r2SCAN run on hexagonal La2O3 in P-3m1, vanadium (V, which isn't a vacancy) on La's site, net spin 2 μB at charge 0 and 3 μB at charge -1 (remark: such energies were too low in their lab check) finished: vertical electron photoionization energy of the defect in charge state -1 = 2.60 eV
DD-r2SCAN run on zincite (zinc(II) oxide), phosphorus incorporated on the oxygen sublattice (PO), net spin moment: 0 μB for charge +5, 1 μB for charge +4, metastable defect configuration for charge +5 (remark: it has rearranged away from the named sites; the same atoms are lower as another defect; one charge is never the lowest (negative U); an unsure charge correction; such values missed their lab check) finished: vertical electron photoionization energy of the defect in charge state +4 = 3.00 eV, E_em for hole capture at q = +4 (vertical, if radiative) = 0.35 eV
HISS run on theta-Al2O3 in C2/m, Si on Al's site, on the Al site with 4 O neighbours at a mean 1.77 Å, net spin 0 μB at charge +1 and 1 μB at charge 0 (remark: one charge is never the lowest (negative U); such values missed their lab check) finished: vertical electron photoionization energy of the defect in charge state 0 = 3.59 eV, E_em for hole capture at q = 0 (vertical, if radiative) = 4.25 eV
DD-r2SCAN run on tetragonal strontium titanium oxide, manganese incorporated on the titanium sublattice (MnTi), total spin moment of 3 μB in the 0 charge state and 4 μB in the -1 charge state (remark: depends on the cell's size; may include a distortion of the host itself; such values missed their lab check) finished: vertical electron photoionization energy of the defect in charge state -1 = 2.69 eV, E_em for hole capture at q = -1 (vertical, if radiative) = 1.06 eV